Simulation summary

Crystal & Symmetry & System & Functional & Remark & Result \\
\hline
clean (0001) surface of β-Si$_3$N$_4$ & - & surface N atom (bonded to N and 2 Si; 1.9 Å below the adsorbate-free surface's top heavy atom) beside adsorbed atomic O, adsorbed at a surface density of 0.67 × 10¹⁴ per cm² & r²SCAN on r²SCAN+rVV10 geometries & the surface is metastable, as it has a lower form; a bond of the surface opens & atoms-in-molecules (AIM) charge on N in the ground state -1.49 e; atoms-in-molecules (AIM) charge on N with the core vacancy present and its charge counted -1.20 e \\
gas-phase reaction SiMe3(NCO) → SiMe3 + NCO & - & - & CCSD(T)//PBE0-D3(BJ) & not checked against measurements & bond dissociation enthalpy, ΔH_298 518.4 kJ mol⁻¹ \\
gaseous TaOI2⁺ & - & cation of: diiodooxotantalum & ωB97M-V//ωB97X-D3(BJ) & - & multiplicity of the electronic ground state 1 \\
monoclinic Ga$_2$O$_3$ & - & Mo atom occupying a Ga lattice site, lowest-energy configuration for each charge state & HSE06 & the supercell may bias an open shell's anisotropy; not checked against measurements & minimum principal component of the elastic dipole tensor, charge state +1, Fermi level at the valence band maximum (positive for expansion) 4.0 eV; intermediate principal value of the force dipole tensor (elastic dipole, positive for dilation of the crystal) in the +1 charge state, E$_F$ at the valence band top 4.9 eV; maximum eigenvalue of the elastic dipole tensor P$_{ij}$ for q = +1 and E$_F$ = E$_{VBM}$ (positive = expansive) 7.6 eV \\
reaction Ti(N(CH3)2)2Cl* → Ti(N(CH3)2)2* + Cl* on Al-terminated Al3Ti(110) & - & - & rev-vdW-DF2 & - & transition-state Ti–Cl bond length for the bond being broken 3.39 Å; magnitude of the imaginary frequency at the transition state in the rigid-slab approximation 46 cm^-1; q$_{ads}$(TS), net Bader charge -1.31 e; zero-point energy correction to the forward activation energy -0.03 eV \\
the gas-phase reaction GaH2(NEtMe) → GaH(NEtMe) + H & - & - & a collision-limit estimate on r²SCAN-D4//PBE0-D3(BJ) & not checked against measurements & log10(k∞,max/s⁻¹) at 200 °C -20.0; log10(k∞,max/s⁻¹) at 300 °C -13.6; log10(k∞,max/s⁻¹) at 400 °C -9.1 \\
individual Cu ad-atom on Cu(111) whose topmost layer has one in four atoms replaced by Ga & - & - & r²SCAN+rVV10 & the added element's arrangement is assumed & shortest distance to an Cu atom at the most stable adsorption site 2.36 Å; adatom z coordinate at its ground-state site, with the clean surface's topmost atom at z = 0 1.66 Å; Bader charge at the preferred adsorption site 0.06 e; magnitude of the adatom's Hirshfeld magnetic moment (spin only) at the lowest-energy site 0.00 μ_B \\
Co & #194 & freestanding [2-1-10]-oriented nanowire, 0.87 nm in diameter,, 14 atoms per period & RPBE on rescaled PBEsol geometries & not checked against measurements & energy ΔE above the bulk crystalline phase (T = 0 K) 0.692 eV per atom; excess energy per unit nominal surface area at 0 K 2.21 J/m2 \\
gaseous HSO2 & - & name: hydridodioxosulfur & ωB97M-V without VV10//ωB97X-D3(BJ) & not checked against measurements & mean electronic polarisability at zero frequency 4.36 Å³ \\
a single Al adatom on Al(100) & - & - & r²SCAN+rVV10 & - & shortest distance to an Al atom at the most stable adsorption site 2.65 Å; adatom z coordinate at its ground-state site, with the clean surface's topmost atom at z = 0 1.60 Å; magnitude of the adatom's Hirshfeld magnetic moment (spin only) at the lowest-energy site 0.23 μ_B \\
gas-phase dipolar dissociation e⁻ + Mo(CO)3 → Mo(CO)2⁻ + CO⁺ + e⁻ & - & - & B2GP-PLYP-D3(BJ)//ωB97X-D3(BJ) & not checked against measurements & thermochemical threshold at 0 K 15.44 eV \\
rutile TiO$_2$ & - & Pd in an interstitial position & G0W0@r²SCAN + r²SCAN relaxation energies & a lower state may be missing; less sure for a partly filled d or f shell; the host's gap is unsure; not converged with the cell's size; not checked against measurements & trap level E$_t$ − E$_v$ (+2/0) 2.55 eV \\
pristine (-111) facet of m-ZrO$_2$ & - & F atom (in F3Si; bonded to Si, and to Zr of the surface) of reacted SiF4 (split into F3Si (on O and Zr) and F (on Zr)), adsorbed at a surface density of 0.75 × 10¹⁴ per cm² & r²SCAN ΔSCF on r²SCAN+rVV10 geometries & not checked against measurements; other products may be lower & F 1s core-electron binding energy shift (ΔCEBE) relative to F bound to Si in an isolated SiF$_4$ molecule -1.70 eV; initial-state contribution to the F 1s core-level shift relative to F bonded to Si in gas-phase SiF$_4$ 0.24 eV; final-state term of ΔBE(F 1s) vs. gas-phase SiF$_4$ (reference F bonded to Si) -1.94 eV \\
MoOBr2 adsorbed on Mo(110) & - & - & detailed balance with unit sticking on RPBE//rev-vdW-DF2 & the same calculation in rev-vdW-DF2 missed its lab check on binding energies; some starts fell apart, so it may be short-lived & log10 of the rate constant for desorption in s⁻¹ at 200 °C -16.1; log10 of the rate constant for desorption in s⁻¹ at 300 °C -10.1; log10 of the rate constant for desorption in s⁻¹ at 400 °C -6.0 \\
single gas-phase pair of neutral Te and Tl atoms & - & collision treated classically, repulsive wall only, lowest state found, as a function of relative translational energy & scalar-relativistic Hartree-Fock & not checked against measurements & diffusion cross-section Q⁽¹⁾ at E = 100 eV 6.04 Å²; diffusion cross-section Q⁽¹⁾ at E = 300 eV 4.00 Å²; diffusion cross-section Q⁽¹⁾ at E = 1000 eV 2.34 Å²; diffusion cross-section Q⁽¹⁾ at E = 3000 eV 1.30 Å² \\
the gas-phase ion-pair formation e⁻ + HtBu-amd → CH3C(NH)NC(CH3)3⁻ + tBu⁺ + e⁻ & - & parent molecule: N,N'-di-tert-butylacetamidine & r²SCAN-D4//ωB97X-D3(BJ) & not checked against measurements & thermochemical threshold at 0 K 7.68 eV \\
a-HfO$_2$ slab with 6.7 surface OH per nm² & - & reaction O-H* + Hf(OtBu)4 → O-Hf(OtBu)3* + tBuOH (Hf(OtBu)4 = tetrakis(tert-butoxo)hafnium) at a full inhibitor layer of butylphosphonic acid (bound by BuPO3H2 + OH* → PC4H10O3* + H2O; 3.3 per nm²), less one molecule per cell,, 1.19 nm² surface unit cell & ωB97M-V//r²SCAN+rVV10 & not checked against measurements; a surface atom is drawn up, over an unknown barrier; one patch of a glass that a learned potential made & reaction energy before product desorption, relative to the separated reactants -0.96 eV \\
the reaction Si(CH3)2(OC(CH3)(CHC(CH3)(O)))* → acac* + Si(CH3)2* on Ni(111) & - & acac: acetylacetonate & RPBE//rev-vdW-DF2 & - & reaction barrier measured from the adsorbed reactant 0.62 eV \\
amorphous oxide with a metal composition of In:Ga:Zn = 3:1:1 & - & In atom (bonded to 6 O at 2.06 to 2.31 Å), pristine, quenched model 2 & r2SCAN & such values missed their lab check, which had only other elements; a learned potential made the glass & ¹¹⁵In NMR quadrupolar coupling parameter C_Q 83 MHz; electric field gradient asymmetry parameter 0.63 \\
4H-SiC & - & Er atom occupying a C lattice site, 4H, C k site, +3 charge state, off-center Er, resembling a vacancy–interstitial pair & r2SCAN & - & on-site force constant of Er along the softest direction 10.8 eV/Å²; on-site force constant of Er along the intermediate principal axis 17.3 eV/Å²; largest eigenvalue of the on-site force-constant matrix of Er 39.2 eV/Å² \\
polar orthorhombic (Pca2_1) ZrO$_2$, Ca on 3.12% of cation sites, compensating O vacancies on 1.56% of O sites, uncompensated O vacancies on 3.12% of O sites & - & zero stress, single Zr$_{31}$CaO$_{61}$ SQS, single domain, axis 1 ∥ long axis, axis 3 ∥ P (fluorite reference) & r²SCAN+rVV10 & not checked against measurements & piezoelectric modulus d$_{33}$ -4.0 pm/V; piezoelectric modulus d$_{31}$ -0.4 pm/V; piezoelectric modulus d$_{32}$ -3.3 pm/V; piezoelectric modulus d$_{15}$ -1.6 pm/V; piezoelectric modulus d$_{24}$ 8.7 pm/V; piezoelectric strain coefficient d33,f of a laterally clamped film, along c -5.29 pm/V \\
O-site F dopant in amorphous InGaZnO (In/Ga/Zn = 5/1/3) & - & Fermi level at E$_c$, μ referenced to ½E[F$_2$] and ½E[O$_2$] & r2SCAN & a learned potential made the glass; not checked against measurements; some sites trap no further electrons & standard deviation of the defect formation energy across sites (q = +1) 0.45 eV \\
Al$_{0.67}$Sc$_{0.33}$N (wurtzite), Mg content 2.08% and Hf content 2.08% of cation sites & - & zero stress, single Al$_{30}$Sc$_{16}$HfMgN$_{48}$ SQS, lowest-energy unconstrained switching path found, 48 f.u. reversed & HSE06 on r²SCAN+rVV10 geometries & not checked against measurements & polarisation switching barrier 60.6 meV per formula unit \\
O diffusion along the coincidence interface of Cu(111) with bcc Ta(110) & - & 14:10 surface unit cells, twist angle 10.2°, in-plane strain in Ta of 3.1% and -2.7% & PBEsol & the same calculation in r2SCAN missed its lab check; an idealized interface & diffusion activation energy along [-101], including any defect formation 1.75 eV; diffusion activation energy along [1-21], including any defect formation 1.75 eV; change in diffusion activation energy from bulk to boundary (direction of lowest activation energy) 1.18 eV; activation energy of the triple product sδD_gb minus that of bulk diffusion (easiest direction) -3.12 eV \\